crystal & space group & system & method & remark & maximum S²σ/τ at 300 K [×10¹⁰ W/(m K² s)] & maximum S²σ/τ at 600 K [×10¹⁰ W/(m K² s)] & maximum S²σ/τ at 900 K [×10¹⁰ W/(m K² s)] \\
\hline
Dion–Jacobson layered perovskite CsLaNb$_{2}$O$_{7}$ & - & negative charge carriers (e⁻) & HSE06 + SOC & - & 7.5 & 18 & 28 \\
cubic zirconium pyrovanadate & #205 & negative charge carriers (e⁻) & r2SCAN + SOC & - & 11 & 28 & 39 \\
magnesium cadmium zinc selenide (Mg$_{2}$CdZn$_{2}$Se$_{5}$) & #44 & negative charge carriers (e⁻) & HSE06 + SOC & - & 1.6 & 4.5 & 8.0 \\
Ba2AuAs & Fm-3m & electrons & r2SCAN + SOC & The undoped crystal's own electrons and holes change the coefficient by 10 μV/K or more up to 10¹⁹ per cm³ at 900 K, and the second set's often at heavier doping and lower temperature too. Those values hang on the gap, and on giving electrons and holes the same relaxation time. r2SCAN usually makes a gap too narrow. HSE06 gives these bands a gap of 0.86 eV & 17 & 46 & 75 \\